compound & symmetry & case & method & result \\
\hline
CrAu5 & Pmmm & - & PBEsol+SOC & magnetic moment per atom 0.00 Bohr magnetons per atom \\
GaMo$_6$Sb & Pm-3, no. 200 & - & DFT-LDA & density of states within about 0.2 eV of the Fermi energy 0.475 states/eV per atom \\
Ga$_5$P$_3$As$_2$ & R3m, no. 160 & - & GGA-PBEsol & bulk modulus 78 GPa \\
K2HfF4BrCl & Cm & at 3 GPa & N12-SX & theoretical minimum vertical band gap 6.655 eV \\
GaSbO4 & P2/c & - & PBEsol+U & cell volume per atom 10.7 Å^3/atom \\
Na$_2$KP & Fm-3m, no. 225 & - & HSE12 & theoretical minimum vertical band gap 1.996 eV; direction-averaged hole mass m$_h$ (harmonic mean) 0.390 m₀; isotropic shear modulus μ (Hill approximation) 16.11 GPa; polycrystalline Young's modulus (Hill) 40.01 GPa; c$_{11}$ 44.83 GPa; c$_{12}$ 16.35 GPa \\
Ga$_5$ZnTi$_2$ & Cmmm, no. 65 & - & HISS+SOC & theoretical bandgap 0.00 eV \\
AuMoFr$_2$I$_6$ & Fm-3m, no. 225 & - & B1WC & largest on-site spin moment 2.520 Bohr magnetons \\
TiCr5Ga2 & P-4m2 & - & SCAN & density of states within about 0.2 eV of the Fermi energy 0.676 states/eV per atom \\
Sn$_4$Cu$_2$Ni & C2/m, no. 12 & -1% strain applied along the [001] axis & r²SCAN & longest center-to-vertex distance in the Ni coordination polyhedron 2.826 Å; average transverse strain 0.349 % \\
BiSrAsO$_6$ & P312, no. 149 & - & BLYP & highest Γ-point phonon frequency of the simulation cell 594.8 1/cm; excess enthalpy over a mechanical mixture of P-31m SrBi$_2$O$_6$ and P-31m SrAs$_2$O$_6$ 25.22 meV/atom \\
Zn$_4$MgS$_3$Te$_2$ & I-4m2, no. 119 & - & r2SCANh & theoretical minimum vertical band gap 2.455 eV \\
B2PAs & P-4m2 & - & r²SCAN & formation energy per atom -0.28 eV atom⁻¹ \\
Nb$_3$Zr$_3$SiAs$_2$ & P-62m, no. 189 & - & r²SCAN & theoretical bandgap 0.00 eV \\
HgCu$_2$SiSTe$_2$Se & Cm, no. 8 & +2.4% [001]/[010] shear strain & HSE & theoretical bandgap 1.08 eV \\
MoRe8 & I4/mmm & - & r²SCAN & formation energy per atom 0.22 eV atom⁻¹ \\